{"compound": "a-InZnO (In:Zn = 1:5)", "system": "O atom (neighbours Zn at 2.01 Å (which has 4 O), Zn at 2.02 Å (4 O), In at 2.07 Å (4 O), Zn at 2.13 Å (5 O); 2.55 Å from the defect) at an O vacancy (charge 0; the missing O was bonded to 3 In and 2 Zn; nearest metals In at 1.5 Å, Zn at 2.2 Å, Zn at 2.3 Å, In at 2.6 Å and In at 2.6 Å), 1 eV broadening, energy scale calibrated to ZnO's measured peak", "method": "LAK with a full core hole on r2SCAN geometries", "remark": "not checked against measurements; a learned potential made the glass", "peak absorption cross section at the oxygen K edge (1st peak out of 3) [Mb]": 1.04, "σ_peak (O K-edge, 2nd of 3 peaks) [Mb]": 0.93, "O K-edge XAS peak height (absolute cross section, 3rd of 3 peaks) [Mb]": 0.52}
{"compound": "a-InGaO (In:Ga = 1:2)", "system": "O atom (neighbours Ga at 1.91 Å (which has 5 O), Ga at 1.93 Å (4 O), In at 2.21 Å (6 O), In at 2.35 Å (5 O); 2.06 Å from the defect) at an O vacancy (charge +2; the missing O was bonded to 1 In and 2 Ga; nearest metals In at 1.9 Å, Ga at 2.0 Å, Ga at 2.1 Å, In at 3.3 Å and In at 3.4 Å), 1 eV broadening, energy scale calibrated to ZnO's measured peak", "method": "LAK with a full core hole on r2SCAN geometries", "remark": "not checked against measurements; a learned potential made the glass; includes a lasting rearrangement of the glass", "peak absorption cross section at the oxygen K edge (1st peak out of 2) [Mb]": 1.28, "σ_peak (O K-edge, 2nd of 2 peaks) [Mb]": 0.81}
{"compound": "non-crystalline In–Ga–Zn oxide with [In]:[Ga]:[Zn] = 2:3:1", "system": "O atom (neighbours Ga at 1.84 Å (which has 5 O), Ga at 1.85 Å (4 O), In at 2.07 Å (6 O)), defect-free, quenched sample 6, 1 eV broadening, energy scale calibrated to ZnO's measured peak", "method": "r2SCAN with half a core hole", "remark": "not checked against measurements; a learned potential made the glass", "peak absorption cross section at the oxygen K edge (1st peak out of 2) [Mb]": 1.18, "σ_peak (O K-edge, 2nd of 2 peaks) [Mb]": 0.85}
{"compound": "a-GaZnO (Ga:Zn = 5:1)", "system": "O atom (neighbours Ga at 1.90 Å (which has 4 O), Ga at 1.95 Å (5 O), Ga at 2.01 Å (5 O), Zn at 2.03 Å (5 O)), defect-free, quenched sample 1, 1 eV broadening, energy scale calibrated to ZnO's measured peak", "method": "r2SCAN with a full core hole", "remark": "not checked against measurements; a learned potential made the glass", "peak absorption cross section at the oxygen K edge (1st peak out of 3) [Mb]": 1.55, "σ_peak (O K-edge, 2nd of 3 peaks) [Mb]": 1.03, "O K-edge XAS peak height (absolute cross section, 3rd of 3 peaks) [Mb]": 0.67}
{"compound": "amorphous In-Ga-Zn oxide (In:Ga:Zn = 1:3:6)", "system": "mean spectrum of 8 random O atoms, defect-free, quenched sample 7, 1 eV broadening, energy scale calibrated to ZnO's measured peak", "method": "LAK with a full core hole on r2SCAN geometries", "remark": "not checked against measurements; a learned potential made the glass", "absorption cross-section at the only O K-edge peak [Mb]": 0.89}
{"compound": "non-crystalline In–Ga–Zn oxide with [In]:[Ga]:[Zn] = 3:1:1", "system": "O atom (neighbours In at 2.04 Å (which has 4 O), In at 2.12 Å (5 O), In at 2.15 Å (5 O); 2.58 Å from the defect) at an O vacancy (charge +2; the missing O was bonded to 3 In; nearest metals In at 2.4 Å, In at 2.5 Å, In at 3.0 Å, Zn at 3.1 Å and In at 3.2 Å), 1 eV broadening, energy scale calibrated to ZnO's measured peak", "method": "r2SCAN with half a core hole", "remark": "not checked against measurements; a learned potential made the glass", "peak absorption cross section at the oxygen K edge (1st peak out of 2) [Mb]": 1.18, "σ_peak (O K-edge, 2nd of 2 peaks) [Mb]": 0.90}
{"compound": "amorphous phase of InGaZnO4 (3 K/ps quench)", "system": "O atom (neighbours Zn at 2.03 Å (which has 4 O), In at 2.16 Å (5 O), In at 2.17 Å (6 O), In at 2.31 Å (5 O)), defect-free, quenched sample 7, 1 eV broadening, energy scale calibrated to ZnO's measured peak", "method": "LAK with a full core hole on r2SCAN geometries", "remark": "not checked against measurements; a learned potential made the glass", "absorption cross-section at the only O K-edge peak [Mb]": 1.04}
{"compound": "a-GaZnO (Ga:Zn = 1:1)", "system": "O atom (of a hydroxyl; neighbours Zn at 1.92 Å (which has 4 O), Zn at 2.11 Å (4 O), Zn at 2.21 Å (4 O); H at 0.976 Å; 0.98 Å from the defect) at interstitial H (charge +1; as a hydroxyl; nearest metals Zn at 2.4 Å, Zn at 2.4 Å, Zn at 2.4 Å, Zn at 2.7 Å and Ga at 2.7 Å), 1 eV broadening, energy scale calibrated to ZnO's measured peak", "method": "LAK with a full core hole on r2SCAN geometries", "remark": "not checked against measurements; a learned potential made the glass", "peak absorption cross section at the oxygen K edge (1st peak out of 3) [Mb]": 1.53, "σ_peak (O K-edge, 2nd of 3 peaks) [Mb]": 0.96, "O K-edge XAS peak height (absolute cross section, 3rd of 3 peaks) [Mb]": 0.54}
{"compound": "non-crystalline In–Ga–Zn oxide with [In]:[Ga]:[Zn] = 5:1:6", "system": "O atom (neighbours Zn at 1.98 Å (which has 4 O), In at 2.03 Å (6 O), In at 2.06 Å (5 O)), defect-free, quenched sample 5, 1 eV broadening, energy scale calibrated to ZnO's measured peak", "method": "LAK with a full core hole on r2SCAN geometries", "remark": "not checked against measurements; a learned potential made the glass", "peak absorption cross section at the oxygen K edge (1st peak out of 4) [Mb]": 0.54, "σ_peak (O K-edge, 2nd of 4 peaks) [Mb]": 1.05, "O K-edge XAS peak height (absolute cross section, 3rd of 4 peaks) [Mb]": 0.84, "O K-edge absorption cross section at the 4th of 4 peaks [Mb]": 0.45}
{"compound": "non-crystalline In–Ga–Zn oxide with [In]:[Ga]:[Zn] = 3:2:1", "system": "O atom (neighbours In at 2.07 Å (which has 5 O), In at 2.10 Å (4 O), In at 2.13 Å (5 O)), defect-free, quenched sample 2, 1 eV broadening, energy scale calibrated to ZnO's measured peak", "method": "LAK with a full core hole on r2SCAN geometries", "remark": "not checked against measurements; a learned potential made the glass", "peak absorption cross section at the oxygen K edge (1st peak out of 3) [Mb]": 1.26, "σ_peak (O K-edge, 2nd of 3 peaks) [Mb]": 0.74, "O K-edge XAS peak height (absolute cross section, 3rd of 3 peaks) [Mb]": 0.38}
{"compound": "amorphous Ga2O3", "system": "O atom (neighbours Ga at 1.82 Å (which has 4 O), Ga at 1.94 Å (5 O), Ga at 1.98 Å (6 O); 2.28 Å from the defect) at an O vacancy (charge +2; the missing O was bonded to 3 Ga; nearest metals Ga at 2.1 Å, Ga at 2.1 Å, Ga at 2.2 Å, Ga at 3.1 Å and Ga at 3.1 Å), 1 eV broadening, energy scale calibrated to ZnO's measured peak", "method": "r2SCAN with a full core hole", "remark": "not checked against measurements; a learned potential made the glass", "peak absorption cross section at the oxygen K edge (1st peak out of 3) [Mb]": 1.11, "σ_peak (O K-edge, 2nd of 3 peaks) [Mb]": 0.88, "O K-edge XAS peak height (absolute cross section, 3rd of 3 peaks) [Mb]": 0.70}
{"compound": "non-crystalline In–Ga–Zn oxide with [In]:[Ga]:[Zn] = 1:4:1", "system": "O atom (neighbours Ga at 1.86 Å (which has 4 O), Ga at 1.96 Å (3 O), In at 2.14 Å (6 O); 2.28 Å from the defect) at an O vacancy (charge 0; the missing O was bonded to 3 Ga; nearest metals Ga at 1.2 Å, Ga at 1.7 Å, Ga at 3.0 Å, Zn at 3.1 Å and Ga at 3.5 Å), 1 eV broadening, energy scale calibrated to ZnO's measured peak", "method": "LAK with a full core hole on r2SCAN geometries", "remark": "not checked against measurements; a learned potential made the glass", "peak absorption cross section at the oxygen K edge (1st peak out of 3) [Mb]": 1.31, "σ_peak (O K-edge, 2nd of 3 peaks) [Mb]": 0.72, "O K-edge XAS peak height (absolute cross section, 3rd of 3 peaks) [Mb]": 0.45}